DFT results

Crystal, Symmetry, Theory, Result
tetragonal Sc₂MnNi₉, "P4/mmm, No. 123", DFT-r2SCAN, interband imaginary permittivity ε″ at 3 eV 19; interband imaginary permittivity ε″ at 5 eV 8.9
tetragonal Sr₂Pt₄In₃Bi, "P4̄m2, No. 115", DFT-r2SCAN, interband imaginary permittivity ε″ at 0.5 eV 77; interband imaginary permittivity ε″ at 0.75 eV 50; interband imaginary permittivity ε″ at 1 eV 43; interband imaginary permittivity ε″ at 1.25 eV 38; interband imaginary permittivity ε″ at 1.5 eV 25; interband imaginary permittivity ε″ at 2 eV 12
tetragonal Zr₃Ru, "P4/mmm, No. 123", DFT-r2SCAN, interband imaginary permittivity ε″ at 0.5 eV 72; interband imaginary permittivity ε″ at 0.75 eV 55; interband imaginary permittivity ε″ at 1 eV 34; interband imaginary permittivity ε″ at 1.25 eV 26; interband imaginary permittivity ε″ at 1.5 eV 23; interband imaginary permittivity ε″ at 2 eV 24
orthorhombic Ti₃CrIr₂, "Cmmm, No. 65", DFT-r2SCAN, interband imaginary permittivity ε″ at 3 eV 19; interband imaginary permittivity ε″ at 5 eV 14
VFe2Pt, P4/mmm, DFT-r2SCAN, interband imaginary permittivity ε″ at 0.5 eV 53; interband imaginary permittivity ε″ at 0.75 eV 24; interband imaginary permittivity ε″ at 1 eV 17; interband imaginary permittivity ε″ at 1.25 eV 27; interband imaginary permittivity ε″ at 1.5 eV 32; interband imaginary permittivity ε″ at 2 eV 43
orthorhombic LaMg₆In₆, "Immm, No. 71", DFT-r2SCAN, interband imaginary permittivity ε″ at 3 eV 12; interband imaginary permittivity ε″ at 5 eV 2.1
tetragonal BaCu₅GaP₂, "P4/mmm, No. 123", DFT-r2SCAN, interband imaginary permittivity ε″ at 0.5 eV 11; interband imaginary permittivity ε″ at 0.75 eV 13; interband imaginary permittivity ε″ at 1 eV 16; interband imaginary permittivity ε″ at 1.25 eV 20; interband imaginary permittivity ε″ at 1.5 eV 11; interband imaginary permittivity ε″ at 2 eV 12
tetragonal Sr₂Rh₄Sn₃Sb, "P4̄m2, No. 115", DFT-r2SCAN, interband imaginary permittivity ε″ at 0.5 eV 67; interband imaginary permittivity ε″ at 0.75 eV 47; interband imaginary permittivity ε″ at 1 eV 37; interband imaginary permittivity ε″ at 1.25 eV 34; interband imaginary permittivity ε″ at 1.5 eV 22; interband imaginary permittivity ε″ at 2 eV 11
tetragonal Ca₂Pd₄AgGa₃, "P4̄m2, No. 115", DFT-r2SCAN, interband imaginary permittivity ε″ at 0.5 eV 104; interband imaginary permittivity ε″ at 0.75 eV 50; interband imaginary permittivity ε″ at 1 eV 36; interband imaginary permittivity ε″ at 1.25 eV 32; interband imaginary permittivity ε″ at 1.5 eV 19; interband imaginary permittivity ε″ at 2 eV 13
Ta2Pd5Pt5, C2/m, DFT-r2SCAN, interband imaginary permittivity ε″ at 0.5 eV 74; interband imaginary permittivity ε″ at 0.75 eV 58; interband imaginary permittivity ε″ at 1 eV 52; interband imaginary permittivity ε″ at 1.25 eV 41; interband imaginary permittivity ε″ at 1.5 eV 39; interband imaginary permittivity ε″ at 2 eV 33
tetragonal LaRuAsN, "P4/nmm, No. 129", DFT-r2SCAN, interband imaginary permittivity ε″ at 0.5 eV 0.78; interband imaginary permittivity ε″ at 0.75 eV 0.59; interband imaginary permittivity ε″ at 1 eV 0.44; interband imaginary permittivity ε″ at 1.25 eV 1.4; interband imaginary permittivity ε″ at 1.5 eV 3.2; interband imaginary permittivity ε″ at 2 eV 7.7
tetragonal TaCo₂B₂, "I4/mmm, No. 139", DFT-r2SCAN, interband imaginary permittivity ε″ at 3 eV 13; interband imaginary permittivity ε″ at 5 eV 9.3
hexagonal Co₅Zn, "P6̄2m, No. 189", DFT-r2SCAN, interband imaginary permittivity ε″ at 0.5 eV 69; interband imaginary permittivity ε″ at 0.75 eV 63; interband imaginary permittivity ε″ at 1 eV 37; interband imaginary permittivity ε″ at 1.25 eV 30; interband imaginary permittivity ε″ at 1.5 eV 30; interband imaginary permittivity ε″ at 2 eV 25
Pd8PtSb2, C2/m, DFT-r2SCAN, interband imaginary permittivity ε″ at 3 eV 12; interband imaginary permittivity ε″ at 5 eV 5.7
orthorhombic YMo₃B₇, "Pnma, No. 62", DFT-r2SCAN, interband imaginary permittivity ε″ at 0.5 eV 63; interband imaginary permittivity ε″ at 0.75 eV 39; interband imaginary permittivity ε″ at 1 eV 33; interband imaginary permittivity ε″ at 1.25 eV 28; interband imaginary permittivity ε″ at 1.5 eV 31; interband imaginary permittivity ε″ at 2 eV 23
tetragonal LaY₄Au₅, "P4/mmm, No. 123", DFT-r2SCAN, interband imaginary permittivity ε″ at 3 eV 6.0; interband imaginary permittivity ε″ at 5 eV 7.3
rhombohedral BaZn₃Sb₃, "R3̄, No. 148", r2SCAN+rVV10, interband imaginary permittivity ε″ at 0.5 eV 22; interband imaginary permittivity ε″ at 0.75 eV 16; interband imaginary permittivity ε″ at 1 eV 14; interband imaginary permittivity ε″ at 1.25 eV 6.3; interband imaginary permittivity ε″ at 1.5 eV 5.2; interband imaginary permittivity ε″ at 2 eV 6.0
hexagonal CaMgSn, "P6̄2m, No. 189", DFT-r2SCAN, interband imaginary permittivity ε″ at 3 eV 15; interband imaginary permittivity ε″ at 5 eV 4.6
orthorhombic Y₃Pd₂Al₉, "Immm, No. 71", DFT-r2SCAN, interband imaginary permittivity ε″ at 3 eV 16; interband imaginary permittivity ε″ at 5 eV 7.8
Cu3Ag, Pmmm, DFT-r2SCAN, interband imaginary permittivity ε″ at 3 eV 5.9; interband imaginary permittivity ε″ at 5 eV 5.4
La2CuGa3, P-6m2, DFT-r2SCAN, interband imaginary permittivity ε″ at 3 eV 9.8; interband imaginary permittivity ε″ at 5 eV 9.0
monoclinic Nb₂PdSe₄S₂, "C2/m, No. 12", r2SCAN+rVV10, interband imaginary permittivity ε″ at 3 eV 12; interband imaginary permittivity ε″ at 5 eV 11
La2ScPd3Ga4, P-4m2, DFT-r2SCAN, interband imaginary permittivity ε″ at 0.5 eV 78; interband imaginary permittivity ε″ at 0.75 eV 51; interband imaginary permittivity ε″ at 1 eV 42; interband imaginary permittivity ε″ at 1.25 eV 26; interband imaginary permittivity ε″ at 1.5 eV 25; interband imaginary permittivity ε″ at 2 eV 13
Zr3SiC2, P63/mmc, DFT-r2SCAN, interband imaginary permittivity ε″ at 3 eV 15; interband imaginary permittivity ε″ at 5 eV 8.7
Zn5In, C2/m, DFT-r2SCAN, interband imaginary permittivity ε″ at 0.5 eV 70; interband imaginary permittivity ε″ at 0.75 eV 55; interband imaginary permittivity ε″ at 1 eV 42; interband imaginary permittivity ε″ at 1.25 eV 39; interband imaginary permittivity ε″ at 1.5 eV 32; interband imaginary permittivity ε″ at 2 eV 30
tetragonal ScZr₂Ir₃, "P4/mmm, No. 123", DFT-r2SCAN, interband imaginary permittivity ε″ at 0.5 eV 36; interband imaginary permittivity ε″ at 0.75 eV 27; interband imaginary permittivity ε″ at 1 eV 23; interband imaginary permittivity ε″ at 1.25 eV 19; interband imaginary permittivity ε″ at 1.5 eV 19; interband imaginary permittivity ε″ at 2 eV 12
Mo2NiPt, Pmmn, DFT-r2SCAN, interband imaginary permittivity ε″ at 0.5 eV 71; interband imaginary permittivity ε″ at 0.75 eV 55; interband imaginary permittivity ε″ at 1 eV 55; interband imaginary permittivity ε″ at 1.25 eV 42; interband imaginary permittivity ε″ at 1.5 eV 36; interband imaginary permittivity ε″ at 2 eV 33
TaMoC, P3m1, DFT-r2SCAN, interband imaginary permittivity ε″ at 3 eV 21; interband imaginary permittivity ε″ at 5 eV 12
orthorhombic BaMg₆Sn₆, "Immm, No. 71", DFT-r2SCAN, interband imaginary permittivity ε″ at 0.5 eV 80; interband imaginary permittivity ε″ at 0.75 eV 47; interband imaginary permittivity ε″ at 1 eV 31; interband imaginary permittivity ε″ at 1.25 eV 30; interband imaginary permittivity ε″ at 1.5 eV 30; interband imaginary permittivity ε″ at 2 eV 32
LaRhC2, Cc, DFT-r2SCAN, interband imaginary permittivity ε″ at 3 eV 15; interband imaginary permittivity ε″ at 5 eV 6.7
Fe4Pt5Ag, P4/mmm, DFT-r2SCAN, interband imaginary permittivity ε″ at 0.5 eV 33; interband imaginary permittivity ε″ at 0.75 eV 27; interband imaginary permittivity ε″ at 1 eV 22; interband imaginary permittivity ε″ at 1.25 eV 23; interband imaginary permittivity ε″ at 1.5 eV 25; interband imaginary permittivity ε″ at 2 eV 26
tetragonal Ba₂Pt₄AgAs₃, "P4̄m2, No. 115", DFT-r2SCAN, interband imaginary permittivity ε″ at 3 eV 8.9; interband imaginary permittivity ε″ at 5 eV 6.4